Simulation summary

At the optB86b-vdW level, a bilayer of α-In2Se3-type In2S3 (fourfold side down) on α-In2Se3-type In2S3 (fourfold side up) sliding from AcBbA BcCaB to AcBbA CaAbC stacking (site order: bottom to top, uppercase = anion) (remark: not checked against measurements; a layer's own planes slip at some shifts, so it may keep its form only by symmetry; sensitive to the choice of valence shells; a change to the β form may be easier than sliding) shows a sliding activation barrier Ea of 20.49 meV per unit cell and an interlayer slip barrier per unit interface area of 1.570 meV Å⁻².

At the rev-vdW-DF2 level, 2L H-MoTe2 (parallel, AbA BcB → AbA CaC sliding) (1 GPa pressure applied perpendicular to the layers, first letter is the lowest site, anion sites in capitals) (remark: not checked against measurements; sensitive to the choice of valence shells) shows a sliding activation barrier Ea of 32.36 meV per unit cell, an interlayer slip barrier per unit interface area of 3.011 meV Å⁻² and a maximum interfacial shear stress between the sliding layers of 749 MPa.

According to optB86b-vdW, a two-quintuple-layer α-In2Se3 slab (tetrahedral sides away from the van der Waals gap) during interlayer slip from AbBcA-BaCcB to AbBcA-CbAaC (site order: bottom to top, uppercase = anion) (remark: not checked against measurements; a layer's own planes slip at some shifts, so it may keep its form only by symmetry; sensitive to the choice of valence shells; a change to the β form may be easier than sliding) has a sliding activation barrier Ea of 24.03 meV per unit cell and an interlayer slip barrier per unit interface area of 1.694 meV Å⁻².

According to r²SCAN+rVV10, an antiparallel bilayer of MgCl2 on H-MoTe2 sliding from AbA BaC to AbA CbA stacking (stacking listed bottom to top, anions in uppercase, layers strained to a common in-plane lattice constant) (remark: not checked against measurements) has an energy barrier for sliding out of AbA BaC stacking of 13.08 meV per unit cell, a sliding energy barrier per unit area from AbA BaC stacking of 1.191 meV Å⁻², a sliding barrier (out of AbA CbA stacking) of 6.17 meV per unit cell and a maximum interlayer shear stress for sliding out of AbA BaC stacking of 262 MPa.